DFT results

According to HSE06, LaLiBi₂ intermetallic (P4/nmm) (remark: without LO-TO splitting) has a highest zone-center phonon of 353 cm-1. According to r2SCAN, InAl5P3Bi3 (P3m1) (remark: without LO-TO splitting) has a highest zone-center phonon of 427 cm-1. According to PBEsol, Sn₂Ge₃SiN₈ (R3m) (uniaxially strained by -0.75% along [0001]) (remark: without LO-TO splitting) has a highest zone-center phonon of 881 cm-1. At the HSE06 level, Hf₂N₂O (C2/m) (remark: without LO-TO splitting) shows a highest zone-center phonon of 696 cm-1. According to PET-OMat-S (machine-learned potential), LiTlZrF₆ (lithium thallium zirconium fluoride) (P312) (remark: without LO-TO splitting) has a highest zone-center phonon of 554 cm-1. According to LDA, BiAlO2S (P4mm) (remark: without LO-TO splitting) has a highest zone-center phonon of 583 cm-1. According to PET-OMAD-S (machine-learned potential), NbAu₂ intermetallic (P6/mmm) (remark: without LO-TO splitting) has a highest zone-center phonon of 177 cm-1. According to r2SCAN, Li₅CuO₄ (lithium copper oxide) (C2/m) (-1.5% equibiaxial strain in (100), other strain components zero) (remark: without LO-TO splitting) has a highest zone-center phonon of 678 cm-1. At the PBEsol level, Li₂BeSnSe₄ (lithium beryllium tin selenide) (I-4) (remark: without LO-TO splitting) shows a highest zone-center phonon of 484 cm-1. According to r2SCAN+rVV10, Sn₃Se₂I₂ (C2/m) (remark: without LO-TO splitting) has a highest zone-center phonon of 157 cm-1. According to PBEsol, ZnAsS (Pmn21) (remark: without LO-TO splitting) has a highest zone-center phonon of 370 cm-1. At the HSE06 level, ZrTi₂CdIn₂ intermetallic (I4/mmm) (remark: without LO-TO splitting) shows a highest zone-center phonon of 248 cm-1. According to PET-OMAD-S (machine-learned potential), SrPbSe₂ (strontium lead selenide) (P4/mmm) (remark: without LO-TO splitting) has a highest zone-center phonon of 151 cm-1. At the PBEsol level, RbMgInF4 (I4mm) (remark: without LO-TO splitting) shows a highest zone-center phonon of 452 cm-1. At the r2SCAN level, Sn₆SiO₈ (F-43m) (+2.25% shear, axes [110] and [001]) (remark: without LO-TO splitting) shows a highest zone-center phonon of 886 cm-1. According to PBE0, Sc₃InYN₅ (scandium indium yttrium nitride) (Imm2) (remark: without LO-TO splitting) has a highest zone-center phonon of 643 cm-1. At the MACE-MPA-0 (machine-learned potential) level, FeCo₂AlC (iron cobalt aluminum carbide) (P4/mmm) (remark: without LO-TO splitting) shows a highest zone-center phonon of 586 cm-1. At the PBEsol level, Mg2Cd2Zn2Se5S (C2) (remark: without LO-TO splitting) shows a highest zone-center phonon of 328 cm-1. According to PET-OMat-S (machine-learned potential), Ti₄AuInN₂ (titanium gold indium nitride) (P-6m2) (remark: without LO-TO splitting) has a highest zone-center phonon of 588 cm-1. At the PET-MAD-S 1.6 (machine-learned potential) level, ordered Cd₀.₂₅Hg₀.₇₅Te (R3m) (under 1 GPa) (remark: without LO-TO splitting) shows a highest zone-center phonon of 152 cm-1. According to PET-MAD-S 1.6 (machine-learned potential), GaAl₂As₂Sb (I-4m2) (remark: without LO-TO splitting) has a highest zone-center phonon of 361 cm-1. At the EAM (force field) level, Zr₂PdAl₃ intermetallic (R-3m) (uniaxially strained by -1.5% along [1-100]) (remark: doubtful: it relaxed to a cell whose proportions differ from the given one's by over 8%; without LO-TO splitting) shows a highest zone-center phonon of 392 cm-1. At the r2SCAN level, Fr2CuAgTiS4 (C222) (+1% uniaxial strain along [010]) (remark: without LO-TO splitting) shows a highest zone-center phonon of 419 cm-1. At the rVV10 level, ordered HfSe₁.₅Te₀.₅ (P3m1) (-2.25% [1-100] uniaxial strain, lateral dimensions fixed) (remark: without LO-TO splitting) shows a highest zone-center phonon of 215 cm-1.